First-principles data

According to PBEsol, the (100) facet of TlFeS2 (C2/m, monoclinic) (15.1 Å thin film) (remark: not the ground state; doubtful) has a calculated VBM–CBM gap of 0.00 eV. At the vdW-DF-cx level, the (100) facet of CsTaSBr4 (C2, monoclinic) (11.3 Å thin film) shows a valence band maximum below the vacuum level of 6.56 eV. At the HSE06 level, a lead substitutional on aluminum (Pb_{Al}) in Fr2AlSb2 (C2/c, monoclinic) (substitution level 1/6) (remark: doubtful: the average over energy may be far from the value at the Fermi level itself, and can even change the other way) shows a DOS within ~0.4 eV of EF of 0.665 states/eV per atom. According to r2SCAN, a neutral vacancy on the oxygen sublattice (V_{O}) (4-fold site) in PtAgBi2O6 (R3, rhombohedral) (30-atom supercell, elemental reference states) has a ΔEf of 1.56 eV. According to SG4, Pb2CN2Cl2 (C2/m, monoclinic) has a calculated VBM–CBM gap of 2.37 eV. At the PBEsol level, Mg5Pt3 (I4/mcm, tetragonal) shows a DOS within ~0.4 eV of EF of 0.368 states/eV per atom. According to r2SCAN, the (110) surface of CoSn4 (I41/acd) (4.3 Å film) has a specific surface energy of 0.65 J/m2. At the HSE12s level, the (001) surface of Co2Cu5 (C2/m) (7.6 Å film) (remark: doubtful: the cells may be in different spin or electronic states, so their differences needn't come from the stated change) shows a magnetic moment of 0.69 μB per atom. According to HSE06, a carbon substitutional on boron (C_{B}) in SrIr2B2 (Fddd, orthorhombic) (substitution level 1/12) has a DOS within ~0.4 eV of EF of 0.137 states/eV per atom. At the HSE06 level, La3Pt4Ge2 (C2/m) shows a calculated VBM–CBM gap of 0.00 eV. At the r2SCAN level, a neutral vacancy on the iridium sublattice (V_{Ir}) in Ru4Ir4Co (I4/mmm, tetragonal) (supercell size: 27 atoms) shows a DOS within ~0.4 eV of EF of 0.960 states/eV per atom, a spin polarization near the Fermi level of -6.18 %, a total magnetization of the cell of 3.987 Bohr magnetons and a highest spin magnetic moment among all atomic sites of 1.820 Bohr magnetons. According to r2SCAN+D3(BJ), a fluorine substitutional on oxygen (F_{O}) (site 1 of 2) in Na5InO4 (Pmmn, orthorhombic) (substitution level 1/16) has a calculated widest DOS gap near the Fermi level EF of 2.139 eV and a calculated occupied-unoccupied gap of 0.000 eV.